PBE0-D3(BJ)/SMD//B3LYP-D4 with no outer waters run on aqueous conversion of [Ge(HPO4)(OH)4]²⁻ (trigonal bipyramidal, singlet, ligand bound by 1 phosphoryl O, protonated at phosphoryl O) to [Ge(PO4)(OH)3]²⁻ (trigonal bipyramidal, singlet, ligand bound by 2 phosphoryl O), balanced by liquid water; ligand, in any protonation state: phosphate (remark: not checked against measurements) finished: standard Gibbs free energy change at 25 °C = 5.7 kJ/mol